First-principles data

formula & symmetry & case & theory & remark & result \\
\hline
Hf2TiCN2 & P3m1 & Cl incorporated on the C sublattice, 1 in 4 & DFT (PBEsol) & - & mean density of states in a window of roughly ±0.4 eV centred on EF 0.329 states/eV per atom \\
InAl2P3 & - & (010) slab, about 12 Å thick ({110} on the underlying cubic axes) & LAK & - & IP 6.0 eV \\
SrSi2 & R-3m & neutral Si vacancy, 36-atom cell & DFT (PBEsol) & - & average outward displacement of the defect's nearest neighbors 0.150 Å; largest host-atom relaxation distance 0.170 Å \\
Li4Cl3Br & Cmmm & neutral vacant Li site (next to 1 Br and 5 Cl), 32-atom cell & DFT (PBE) & doubtful: the moment doesn't fit the electron count, so bands are partly filled on this k-mesh & total spin moment per cell 0.808 μ_B; largest atomic spin magnetic moment 0.136 μ_B \\